Calculated properties

Formula & Symmetry & Method & Remark & Lowest optical phonon frequency at Γ (imaginary shown as negative) [cm-1] \\
\hline
Ge3 Ir4 V1 & I4/mmm, #139 & PET-OMat-S (machine-learned potential) & - & -37.25 \\
Cu3 Rh2 & R-3m, #166 & PBEsol & - & 72.60 \\
Fe2 Nb1 Zr3 & P4/mmm, #123 & HSE06 & - & 97.17 \\
InBN2 & P-3m1 & LDA & - & -600.5 \\
In1 Sc2 Se1 & R-3m, #166 & PET-OMat-S (machine-learned potential) & - & 96.72 \\
Cr3 Mn2 Nb2 Ru1 & Pmmm, #47 & MACE-MPA-0 (machine-learned potential) & - & 112.7 \\
Ge1 Nb3 O6 & P6322, #182 & MACE-MPA-0 (machine-learned potential) & - & 13.59 \\
As1 C2 Cu1 Mn4 & P-6m2, #187 & HSE06 & doubtful & 56.77 \\